optB86b-vdW predicts that the antiparallel AbbA BaaB stacking of bilayer GaSe-prototype InS (stacking listed bottom to top, anions in uppercase) (remark: not checked against measurements) has a valence band maximum relative to the vacuum above of -6.306 eV and a conduction band minimum relative to the vacuum above of -4.920 eV.
HSE06 on r2SCAN+rVV10 geometries predicts that 2L In₂S₃ (α-In₂Se₃ type, fourfold sides inward, AcBbA BcCaB) (P = 4 GPa along the layer normal, ABC notation starting at the bottom, uppercase for anion sites) (remark: not checked against measurements; a layer's own planes slip at some shifts, so it may keep its form only by symmetry) has a valence band maximum relative to the vacuum above (at 0.29 of the way from Γ to M) of -7.753 eV, a share of the valence band maximum on layer 1 from the bottom of 100 %, a share of the valence band maximum on layer 2 from the bottom of 0.00 %, a conduction band minimum relative to the vacuum above (at Γ) of -5.893 eV, a share of the conduction band minimum on layer 1 from the bottom of 45 % and a share of the conduction band minimum on layer 2 from the bottom of 55 %.
DFT (LDA) gives a bilayer of WSiGeN4 (N-Ge-N-W-N-Si-N from the bottom) on MoSi2N4 in AbBcBbA BcCaCcB stacking (sites lettered from the bottom, anions in capitals, strained to a common lattice) (remark: not checked against measurements) a valence band maximum relative to the vacuum above of -4.768 eV and a conduction band minimum relative to the vacuum above of -3.393 eV.
optB86b-vdW gives 5-layer MoSe₂ with AbA BcB CaC AbA CaC stacking (stacking listed bottom to top, anions in uppercase) (remark: not checked against measurements) a valence band maximum relative to the vacuum above of -5.178 eV and a conduction band minimum relative to the vacuum above of -4.271 eV.
HSE06 on r2SCAN+rVV10 geometries gives a heterobilayer of HfSSe over ZrS₂, stacked AbC AcB, with atomic planes S, Hf, Se from the bottom up in the upper layer (stacking listed bottom to top, anions in uppercase, layers strained to a common in-plane lattice constant) (remark: not checked against measurements) a valence band maximum relative to the vacuum above (at Γ) of -6.363 eV, a share of the valence band maximum on layer 1 from the bottom of 0.00 %, a share of the valence band maximum on layer 2 from the bottom of 100 %, a conduction band minimum relative to the vacuum above (at M) of -5.104 eV, a share of the conduction band minimum on layer 1 from the bottom of 99 % and a share of the conduction band minimum on layer 2 from the bottom of 1 %.
DFT (LDA) predicts that two-layer CdBr₂ in parallel orientation (bottom layer AbC, top layer BcA) (stacking listed bottom to top, anions in uppercase) (remark: not checked against measurements) has a valence band maximum relative to the vacuum above of -7.205 eV and a conduction band minimum relative to the vacuum above of -4.217 eV.
rev-vdW-DF2 with spin-orbit coupling predicts that ZrSSe on ZrS₂ with the S plane at the interface (S-Zr-Se upward), AbC BcA stacking (stacking listed bottom to top, anions in uppercase, layers strained to a common in-plane lattice constant) (remark: not checked against measurements) has a valence band maximum relative to the vacuum above (at Γ) of -5.826 eV, a share of the valence band maximum on layer 1 from the bottom of 0.00 %, a share of the valence band maximum on layer 2 from the bottom of 100 %, a conduction band minimum relative to the vacuum above (at M) of -5.578 eV, a share of the conduction band minimum on layer 1 from the bottom of 63 % and a share of the conduction band minimum on layer 2 from the bottom of 37 %.
HSE06 on r2SCAN+rVV10 geometries gives a bilayer of SnSSe (S-Sn-Se from the bottom) in AbC AbC stacking (stacking listed bottom to top, anions in uppercase) (remark: not checked against measurements) a valence band maximum relative to the vacuum above (at 0.04 of the way from Γ to M) of -6.340 eV, a share of the valence band maximum on layer 1 from the bottom of 99 %, a share of the valence band maximum on layer 2 from the bottom of 1 %, a conduction band minimum relative to the vacuum above (at M) of -4.866 eV, a share of the conduction band minimum on layer 1 from the bottom of 9 % and a share of the conduction band minimum on layer 2 from the bottom of 91 %.
DFT (LDA) predicts that monolayer CuYP₂S₆ in the CuInP₂S₆ structure (P up, relaxed from a polar starting geometry) (remark: not checked against measurements; another form is lower than the polar one) has a valence band maximum relative to the vacuum above of -6.201 eV and a conduction band minimum relative to the vacuum above of -4.393 eV.
r2SCAN+rVV10 gives a bilayer of GaSe-type Ga2SSe (S-Ga-Ga-Se from the bottom) on ZrS2 in AbC BaaB stacking (sites lettered from the bottom, anions in capitals, strained to a common lattice) (remark: not checked against measurements) a valence band maximum relative to the vacuum above (at 0.17 of the way from Γ to K) of -6.059 eV, a share of the valence band maximum on layer 1 from the bottom of 10 %, a share of the valence band maximum on layer 2 from the bottom of 90 %, a conduction band minimum relative to the vacuum above (at M) of -5.099 eV, a share of the conduction band minimum on layer 1 from the bottom of 99 % and a share of the conduction band minimum on layer 2 from the bottom of 1 %.
rev-vdW-DF2 with spin-orbit coupling predicts that an antiparallel bilayer of GaSe-type AlS on PtS2 in AbC BaaB stacking (sites lettered from the bottom, anions in capitals, strained to a common lattice) (remark: not checked against measurements) has a valence band maximum relative to the vacuum above (at 0.30 of the way from Γ to K) of -6.052 eV, a share of the valence band maximum on layer 1 from the bottom of 66 %, a share of the valence band maximum on layer 2 from the bottom of 34 %, a conduction band minimum relative to the vacuum above (at 0.46 of the way from Γ to M) of -4.621 eV, a share of the conduction band minimum on layer 1 from the bottom of 98 % and a share of the conduction band minimum on layer 2 from the bottom of 2 %.
DFT (PBEsol) predicts that a one-layer AlGaSeTe₂ sheet isostructural with α-In₂Se₃, atomic layers Te-Al-Se-Ga-Te counted from the bottom (polar initial geometry, 4-coordinated metal lower and 6-coordinated metal upper, then relaxed) (remark: not checked against measurements; the polar form is unstable; another form is lower than the polar one) has a valence band maximum relative to the vacuum above of -5.407 eV and a conduction band minimum relative to the vacuum above of -4.878 eV.
PBEsol with spin-orbit coupling predicts that an α-In₂Se₃-type AlInSe₃ monolayer ordered Se-Al-Se-In-Se upward (top-tetrahedral reversed form strained to the lattice of the bottom-tetrahedral polar form) (remark: not checked against measurements) has a valence band maximum relative to the vacuum above (at 0.33 of the way from Γ to M) of -5.228 eV and a conduction band minimum relative to the vacuum above (at Γ) of -3.880 eV.
rev-vdW-DF2 gives a WS₂/α-In₂Se₃ heterostructure (monolayer on polar monolayer) (√7×√7 on 2×2 cells, rotated by 19°, the polar layer strained to fit, the polar layer's dipole towards WS2, which lies on its fourfold side) (remark: not checked against measurements) a valence band maximum relative to the vacuum above of -5.530 eV and a conduction band minimum relative to the vacuum above of -4.764 eV.
rev-vdW-DF2 gives PtSSe on PtSe₂ with the S plane at the interface (S-Pt-Se upward), AbC BcA stacking (stacking listed bottom to top, anions in uppercase, layers strained to a common in-plane lattice constant) (remark: not checked against measurements) a valence band maximum relative to the vacuum above of -5.096 eV and a conduction band minimum relative to the vacuum above of -4.450 eV.
HSE06 on r2SCAN+rVV10 geometries gives AbBcBbA BcCaCcB-stacked bilayer WSi₂N₄ with parallel layer orientation (biaxial strain ε = -4%, site order: bottom to top, uppercase = anion) (remark: not checked against measurements) a valence band maximum relative to the vacuum above (at K) of -5.991 eV, a share of the valence band maximum on layer 1 from the bottom of 100 %, a share of the valence band maximum on layer 2 from the bottom of 0.00 %, a conduction band minimum relative to the vacuum above (at M) of -2.534 eV, a share of the conduction band minimum on layer 1 from the bottom of 10 % and a share of the conduction band minimum on layer 2 from the bottom of 90 %.
DFT (LDA) predicts that a bilayer of GaSe-type GaInSe2 (Se-In-Ga-Se from the bottom) on SnSe2 in AbC BccB stacking (sites lettered from the bottom, anions in capitals, strained to a common lattice) (remark: not checked against measurements) has a valence band maximum relative to the vacuum above of -5.742 eV and a conduction band minimum relative to the vacuum above of -5.190 eV.
HSE06 on r2SCAN+rVV10 geometries predicts that a vertically stacked bilayer of PtSSe over PtS₂ (PtSSe ordered S-Pt-Se from below) in AbC AbC stacking (stacking listed bottom to top, anions in uppercase, layers strained to a common in-plane lattice constant) (remark: not checked against measurements) has a valence band maximum relative to the vacuum above (at 0.23 of the way from Γ to K) of -5.438 eV, a share of the valence band maximum on layer 1 from the bottom of 44 %, a share of the valence band maximum on layer 2 from the bottom of 56 %, a conduction band minimum relative to the vacuum above (at 0.50 of the way from Γ to M) of -3.971 eV, a share of the conduction band minimum on layer 1 from the bottom of 41 % and a share of the conduction band minimum on layer 2 from the bottom of 59 %.
rev-vdW-DF2 with spin-orbit coupling predicts that HfSSe on HfSe₂ with the S plane at the interface (S-Hf-Se upward), AbC BcA stacking (stacking listed bottom to top, anions in uppercase, layers strained to a common in-plane lattice constant) (remark: not checked against measurements; rough, as the gap is nearly or fully closed) has a valence band maximum relative to the vacuum above (at Γ) of -5.437 eV, a share of the valence band maximum on layer 1 from the bottom of 99 %, a share of the valence band maximum on layer 2 from the bottom of 1 %, a conduction band minimum relative to the vacuum above (at M) of -5.336 eV, a share of the conduction band minimum on layer 1 from the bottom of 58 % and a share of the conduction band minimum on layer 2 from the bottom of 42 %.
rev-vdW-DF2 gives a bilayer of GaSe-type Ga2SSe (S-Ga-Ga-Se from the bottom) in AbbA BccB stacking (sites lettered from the bottom, anions in capitals) (remark: not checked against measurements) a valence band maximum relative to the vacuum above of -5.646 eV and a conduction band minimum relative to the vacuum above of -4.060 eV.
optB86b-vdW gives double-layer MoSSe with AbA BcB stacking order and S-terminated outer surfaces (planes S, Mo, Se, Se, Mo, S) (P = 2 GPa along the layer normal, ABC notation starting at the bottom, uppercase for anion sites) (remark: not checked against measurements) a valence band maximum relative to the vacuum above of -5.958 eV and a conduction band minimum relative to the vacuum above of -4.768 eV.
DFT (LDA) predicts that a bilayer of H-WSTe (S-W-Te from the bottom) on H-WSTe (Te-W-S from the bottom) in AbA BcB stacking (stacking listed bottom to top, anions in uppercase) (remark: not checked against measurements) has a valence band maximum relative to the vacuum above of -3.744 eV and a conduction band minimum relative to the vacuum above of -3.468 eV.
optB86b-vdW gives 2L In₂Te₃ (α-In₂Se₃ type, fourfold sides inward, AcBbA BcCaB) (stacking listed bottom to top, anions in uppercase) (remark: not checked against measurements; a layer's own planes slip at some shifts, so it may keep its form only by symmetry) a valence band maximum relative to the vacuum above of -5.593 eV and a conduction band minimum relative to the vacuum above of -5.215 eV.
DFT (LDA) predicts that a bilayer of GaSe-type In2SSe (S-In-In-Se from the bottom) on InSe in AbbA BaaB stacking (sites lettered from the bottom, anions in capitals, strained to a common lattice) (remark: not checked against measurements) has a valence band maximum relative to the vacuum above of -5.835 eV and a conduction band minimum relative to the vacuum above of -4.673 eV.
DFT (LDA) gives an antiparallel bilayer of GaSe-type AlS on GaS in AbbA BaaB stacking (sites lettered from the bottom, anions in capitals, strained to a common lattice) (remark: not checked against measurements) a valence band maximum relative to the vacuum above of -6.133 eV and a conduction band minimum relative to the vacuum above of -4.424 eV.
r2SCAN+rVV10 gives the ZrS₂/Al₂Se₃ heterobilayer with polar α-In₂Se₃-type Al₂Se₃ (1×1 stacked on 1×1, lattice mismatch accommodated by straining the polar layer, polarized away from ZrS₂ with its sixfold-coordinated side in contact) (remark: not checked against measurements) a valence band maximum relative to the vacuum above (at 0.20 of the way from Γ to M) of -6.740 eV, a share of the valence band maximum on layer 1 from the bottom of 99 %, a share of the valence band maximum on layer 2 from the bottom of 1 %, a conduction band minimum relative to the vacuum above (at M) of -5.306 eV, a share of the conduction band minimum on layer 1 from the bottom of 2 % and a share of the conduction band minimum on layer 2 from the bottom of 98 %.
HSE06 on r2SCAN+rVV10 geometries gives a vertically stacked bilayer of SnSSe over ZrSe₂ (SnSSe ordered Se-Sn-S from below) in AbC AbC stacking (stacking listed bottom to top, anions in uppercase, layers strained to a common in-plane lattice constant) (remark: not checked against measurements) a valence band maximum relative to the vacuum above (at Γ) of -6.434 eV, a share of the valence band maximum on layer 1 from the bottom of 99 %, a share of the valence band maximum on layer 2 from the bottom of 1 %, a conduction band minimum relative to the vacuum above (at M) of -5.419 eV, a share of the conduction band minimum on layer 1 from the bottom of 75 % and a share of the conduction band minimum on layer 2 from the bottom of 25 %.
r2SCAN+rVV10 gives a bilayer of PtSSe (S-Pt-Se from the bottom) on PtSSe (Se-Pt-S from the bottom) in AcB CbA stacking (stacking listed bottom to top, anions in uppercase) (remark: not checked against measurements) a valence band maximum relative to the vacuum above (at 0.25 of the way from Γ to K) of -5.384 eV, a share of the valence band maximum on layer 1 from the bottom of 50 %, a share of the valence band maximum on layer 2 from the bottom of 50 %, a conduction band minimum relative to the vacuum above (at 0.73 of the way from Γ to K) of -4.336 eV, a share of the conduction band minimum on layer 1 from the bottom of 50 % and a share of the conduction band minimum on layer 2 from the bottom of 50 %.
r2SCAN+rVV10 predicts that a bilayer of GaSe-type GaInSe2 (Se-In-Ga-Se from the bottom) on GaSe-type GaInSe2 (Se-Ga-In-Se from the bottom) in AbbA BccB stacking (stacking listed bottom to top, anions in uppercase) (remark: not checked against measurements) has a valence band maximum relative to the vacuum above (at 0.18 of the way from Γ to K) of -5.747 eV, a share of the valence band maximum on layer 1 from the bottom of 50 %, a share of the valence band maximum on layer 2 from the bottom of 50 %, a conduction band minimum relative to the vacuum above (at Γ) of -4.199 eV, a share of the conduction band minimum on layer 1 from the bottom of 50 % and a share of the conduction band minimum on layer 2 from the bottom of 50 %.
HSE06 on r2SCAN+rVV10 geometries predicts that a parallel two-layer stack with HfSe₂ (AbC) below and MgBr₂ (BcA) above (stacking listed bottom to top, anions in uppercase, layers strained to a common in-plane lattice constant) (remark: not checked against measurements) has a valence band maximum relative to the vacuum above (at Γ) of -6.114 eV, a share of the valence band maximum on layer 1 from the bottom of 100 %, a share of the valence band maximum on layer 2 from the bottom of 0.00 %, a conduction band minimum relative to the vacuum above (at M) of -4.737 eV, a share of the conduction band minimum on layer 1 from the bottom of 100 % and a share of the conduction band minimum on layer 2 from the bottom of 0.00 %.
r2SCAN+rVV10 gives a 4-layer stack of GaSe in AbbA CaaC AccA CbbC stacking (sites lettered from the bottom, anions in capitals) (remark: not checked against measurements) a valence band maximum relative to the vacuum above (at 0.07 of the way from Γ to K) of -5.510 eV, a share of the valence band maximum on layer 1 from the bottom of 15 %, a share of the valence band maximum on layer 2 from the bottom of 35 %, a share of the valence band maximum on layer 3 from the bottom of 35 %, a share of the valence band maximum on layer 4 from the bottom of 15 % and a conduction band minimum relative to the vacuum above (at Γ) of -3.788 eV.
HSE06 on r2SCAN+rVV10 geometries predicts that a parallel bilayer of GaSe-type AlSe on PtSe2 in AbC AbbA stacking (sites lettered from the bottom, anions in capitals, strained to a common lattice) (remark: not checked against measurements) has a valence band maximum relative to the vacuum above (at 0.24 of the way from Γ to K) of -5.828 eV, a share of the valence band maximum on layer 1 from the bottom of 67 %, a share of the valence band maximum on layer 2 from the bottom of 33 %, a conduction band minimum relative to the vacuum above (at 0.48 of the way from Γ to M) of -3.989 eV, a share of the conduction band minimum on layer 1 from the bottom of 97 % and a share of the conduction band minimum on layer 2 from the bottom of 3 %.